First-principles data

Calculations on a W-for-Cr substitution (W_Cr) in Cr-Al compound CrAl3 [#139] (sublattice concentration 1/8) with r2SCAN+rVV10 yield a near-Fermi-level density of states (DOS, window half-width ≈ 0.4 eV) of 0.290 states/eV per atom, a spin polarisation in the vicinity of the Fermi level of -12.78 %, a total spin magnetic moment of the cell of 1.168 Bohr magnetons and a maximum site-projected spin moment of 2.948 Bohr magnetons.

Calculations on the (110) surface of Y3Cu2Al [P4/mmm] (9.7 Å film) with HSE06 yield a work function Φ of 3.37 eV.

Calculations on a Mo-for-W substitution (Mo_W) in Nb-W-Ru-Cu compound Nb4W2RuCu [#166] (sublattice concentration 1/8) with r2SCAN yield a near-Fermi-level density of states (DOS, window half-width ≈ 0.4 eV) of 0.547 states/eV per atom.

With HSE06, we obtain for CaGeO3 [#15] a shortest interatomic distance of 1.703 Å.

With PBEsol, we obtain for the Ti-Co-Cu compound Ti6Co5Cu [#71] a magnetic moment per atom of 0.24 μ_B/atom.

With PBEsol+DMFT, we obtain for a neutral Te-site vacancy (V_Te) (site 5 of 7) in Mo2W2STe7 [#156] (calculated in a cell of 36 atoms) a largest paramagnetic-state d-shell local moment at long times of 0.572 Bohr magnetons and a maximum instantaneous local moment of a d shell of 1.841 Bohr magnetons.

Calculations on a neutral Al-site vacancy (V_Al) (15-fold site) in Fe5Al3B2 (iron aluminum boride) [#127] (calculated in a cell of 40 atoms) with MS-PBEl yield a near-Fermi-level density of states (DOS, window half-width ≈ 0.4 eV) of 0.530 states/eV per atom, a spin polarisation in the vicinity of the Fermi level of -41.32 % and a maximum site-projected spin moment of 1.579 Bohr magnetons.

Calculations on a Ti-for-In substitution (Ti_In) in InHgAsSe [#160] (sublattice concentration 1/7) with LDA yield a total spin magnetic moment of the cell of 0.901 Bohr magnetons and a maximum site-projected spin moment of 0.595 Bohr magnetons.